Calculated properties

Calculations on oxygen on Ti(0001), after 143 L of O2 at 400 K with kinetic Monte Carlo on r2SCAN (VASP) yield a θO of 0.88 ML.

With kinetic Monte Carlo on the mean of r2SCAN and BEEF-vdW, we obtain for O/Mo(110) after exposure to 300 L of O2 at 600 K a θO of 1 ML.

With kinetic Monte Carlo on the mean of r2SCAN and BEEF-vdW, we obtain for oxygen adsorbed on -2%-strained Rh(111) after dosing 300 L O2 at 600 K a θO of 0.44 ML.

Calculations on O/Re(0001) after exposure to 8 L of O2 at 400 K with kinetic Monte Carlo on BEEF-vdW (VASP) yield a θO of 0.60 ML.

Calculations on oxygen on W(110), after 10 L of O2 at 300 K with kinetic Monte Carlo on r2SCAN (our DFT code) yield a θO of 0.26 ML.

With kinetic Monte Carlo on the mean of r2SCAN and BEEF-vdW, we obtain for oxygen on V(110), after 3 L of O2 at 350 K a θO of 0.29 ML.

With kinetic Monte Carlo on the mean of r2SCAN and BEEF-vdW, we obtain for oxygen on Zr(0001), after 30 L of O2 at 400 K (remark: a bulk oxide is more stable) a θO of 0.83 ML.

With kinetic Monte Carlo on BEEF-vdW (VASP), we obtain for oxygen on Pd(111), after 10 L of O2 at 450 K a θO of 0.00 ML.

Calculations on O/Cu(111) after exposure to 1000 L of O2 at 250 K with kinetic Monte Carlo on the mean of r2SCAN and BEEF-vdW (remark: a bulk oxide is more stable; a saddle wasn't confirmed) yield a θO of 0.25 ML.

With kinetic Monte Carlo on r2SCAN (VASP), we obtain for oxygen on the Ru(0001)-supported Rh monolayer following 30 L O2 exposure at 200 K a θO of 0.35 ML.

Calculations on O/Ru(0001) after exposure to 30 L of O2 at 200 K with kinetic Monte Carlo on BEEF-vdW (VASP) yield a θO of 0.77 ML.

Calculations on oxygen on Al(111), after 300 L of O2 at 600 K with kinetic Monte Carlo on the mean of r2SCAN and BEEF-vdW (remark: a bulk oxide is more stable) yield a θO of 1 ML.

With kinetic Monte Carlo on the mean of r2SCAN and BEEF-vdW, we obtain for oxygen on the Ru(0001)-supported Pt monolayer following 1 L O2 exposure at 450 K a θO of 0.00 ML.

Calculations on oxygen on the Pt(111)-supported Rh monolayer following 3 L O2 exposure at 350 K with kinetic Monte Carlo on r2SCAN (VASP) yield a θO of 0.09 ML.

Calculations on oxygen on the W(110)-supported Mo monolayer following 3 L O2 exposure at 350 K with kinetic Monte Carlo on the mean of r2SCAN and BEEF-vdW yield a θO of 0.30 ML.

With kinetic Monte Carlo on BEEF-vdW (VASP), we obtain for oxygen on the Ir(111)-supported Rh monolayer following 4.9 L O2 exposure at 450 K a θO of 0.41 ML.

Calculations on oxygen on a monolayer of Pd on Pt(111), after 3 L of O2 at 350 K with kinetic Monte Carlo on r2SCAN (VASP) yield a θO of 0.06 ML.

Calculations on O/Ir(111) after exposure to 50 L of O2 at 280 K with kinetic Monte Carlo on BEEF-vdW (VASP) yield a θO of 0.53 ML.

Calculations on O/Nb(110) after exposure to 100 L of O2 at 350 K with kinetic Monte Carlo on PET-MAD (a learned potential) yield a θO of 0.89 ML.

Calculations on oxygen on Pt(111), after 1 L of O2 at 400 K with kinetic Monte Carlo on the mean of r2SCAN and BEEF-vdW (remark: a saddle wasn't confirmed) yield a θO of 0.00 ML.

Calculations on oxygen on the Ir(111)-supported Pt monolayer following 1 L O2 exposure at 450 K with kinetic Monte Carlo on r2SCAN (VASP) yield a θO of 0.00 ML.

With kinetic Monte Carlo on r2SCAN (VASP), we obtain for oxygen on the Ru(0001)-supported Pd monolayer following 30 L O2 exposure at 200 K a θO of 0.00 ML.

Calculations on oxygen on Co(0001), after 3 L of O2 at 350 K with kinetic Monte Carlo on r2SCAN (VASP) yield a θO of 0.09 ML.

Calculations on oxygen on the Au(111)-supported Pd monolayer following 10 L O2 exposure at 450 K with kinetic Monte Carlo on BEEF-vdW (VASP) yield a θO of 0.01 ML.

With kinetic Monte Carlo on BEEF-vdW (VASP), we obtain for O/Ni(111) after exposure to 30 L of O2 at 400 K a θO of 0.24 ML.